{"compound": "Br1 C2 N1 O1", "space_group": "P-1, No. 2", "system": "on the lattice of C2ClNO", "method": "r2SCAN50", "theoretical direct gap Eg,dir [eV]": 6.768}
{"compound": "Fe1 Mn3 Pt4", "space_group": "P4/mmm, No. 123", "method": "rVV10", "remark": "not the ground state", "elastic modulus C13 [GPa]": 147.4, "elastic modulus C33 [GPa]": 240.3, "elastic modulus C44 [GPa]": 96.07, "largest on-site spin moment [Bohr magnetons]": 3.837, "MAE (positive for easy axis) [meV/atom]": 1.796, "magnetocrystalline anisotropy constant K (K > 0 for an easy axis) [MJ/m³]": 19.07}